First-principles data

Calculations on trigonal HfS2Se2V in P-3m1, #164 with DFT-LDA yield a volume of 19.3 Å³/atom.